Simulation summary

the (001) Co4Zr12C11N surface (space group Pmmm) was studied in DFT-PBEsol, where its surface energy per unit area equals 2.07 J/m².

Within DFT-r2SCAN, the (100) Sn5Ru10Ta2TiLu2 surface (space group I4/mmm) is found to have a surface energy per unit area of 2.05 J/m².

The (11-20) surface of MnFe6 (space group P-6m2) was studied in DFT-r2SCAN, where its surface energy per unit area equals 2.01 J/m².

Within DFT-r2SCAN, the (001) ZrScMnS4 surface (space group Imma) is found to have a surface energy per unit area of 0.66 J/m².

the (113) MgCs2Te2 surface (space group P-4m2) was studied in r2SCAN+rVV10, where its surface energy per unit area equals 0.23 J/m².

The (130) surface of CaNi4Si4 (space group I4/m) (no spin) was studied in DFT-r2SCAN, where its surface energy per unit area equals 1.27 J/m².

Within DFT-r2SCAN, the (110) Zr3O surface (space group Imma) is found to have a surface energy per unit area of 1.90 J/m².

the (011) RuSb surface (space group Pnma) was studied in DFT-r2SCAN, where its surface energy per unit area equals 1.34 J/m².

the (110) V4SrN4 surface (space group I4/m) was studied in DFT-r2SCAN, where its surface energy per unit area equals 1.25 J/m².

Within DFT-r2SCAN, the (010) face of lanthanum yttrium oxide (LaYO3) (space group Cm) is found to have a surface energy per unit area of 1.19 J/m².

The (01-12) face of zinc silicon nitride (ZnSiN2) (space group R-3m) was studied in DFT-r2SCAN, where its surface energy per unit area equals 0.51 J/m².

The (10-10) surface of wurtzite BeSe (space group P63mc) was studied in DFT-r2SCAN, where its surface energy per unit area equals 0.51 J/m².

Within DFT-r2SCAN, the (110) face of cadmium polonide (CdPo) (space group P42/mnm) is found to have a surface energy per unit area of 0.18 J/m².

The (11-20) surface of K2AgHgAsSe (space group P-3m1) was studied in r2SCAN+rVV10, where its surface energy per unit area equals 0.54 J/m².

the (001) Cr2ThSi2C surface (space group P4/mmm) was studied in DFT-r2SCAN, where its surface energy per unit area equals 1.89 J/m².

The (211) surface of LiBC (space group I41md) was studied in DFT-r2SCAN, where its surface energy per unit area equals 1.04 J/m².

Within r2SCAN+U, the (661) Mn7SiO16 surface (space group Cmmm) is found to have a surface energy per unit area of 1.87 J/m².

the (001) FeMnCuO4 surface (space group P4122) was studied in DFT-r2SCAN (remark: may be polar), where its surface energy per unit area equals 1.16 J/m².

The (111) surface of NiTh4N3 (space group Cmcm) (no spin) was studied in DFT-r2SCAN, where its surface energy per unit area equals 1.18 J/m².

Within DFT-PBEsol, the (211) surface of Ca4MgPdSi2 (space group I4/mcm) is found to have a surface energy per unit area of 0.81 J/m².

the (001) BiNbTa6 surface (space group Pmm2) was studied in DFT-r2SCAN, where its surface energy per unit area equals 2.16 J/m².

Within DFT-r2SCAN, the (104) Mo4NbZr3N8 surface (space group Pm) is found to have a surface energy per unit area of 2.07 J/m².

Within DFT-r2SCAN, the (100) surface of Hf3Ta2InGaSi (space group P21/m) is found to have a surface energy per unit area of 2.07 J/m².

the (11-1) alpha-Bi2Rh surface was studied in r2SCAN+rVV10, where its surface energy per unit area equals 1.06 J/m².

the (10-17) Bi2In3Li3 surface (space group R-3m) was studied in DFT-r2SCAN, where its surface energy per unit area equals 0.39 J/m².

Within DFT-r2SCAN, the (100) Ni2Fe surface (space group Cmmm) is found to have a surface energy per unit area of 2.46 J/m².

Within DFT-r2SCAN, the (10-12) Cd2La surface (space group P6/mmm) is found to have a surface energy per unit area of 0.84 J/m².

Within DFT-r2SCAN, the (101) surface of V5Si3 (space group I4/mcm) is found to have a surface energy per unit area of 2.45 J/m².

Within DFT-r2SCAN, the (21-2) GaIrMn4 surface (space group P21/m) is found to have a surface energy per unit area of 1.55 J/m².

The (310) surface of tetragonal Mo5Si3 (space group I4/mcm) was studied in DFT-r2SCAN, where its surface energy per unit area equals 2.68 J/m².

the (121) TcW4 surface (space group I4/m) was studied in DFT-r2SCAN, where its surface energy per unit area equals 3.35 J/m².

Within DFT-r2SCAN, the (112) LiSi2N3 surface (space group Imm2) (remark: may be polar) is found to have a surface energy per unit area of 2.54 J/m².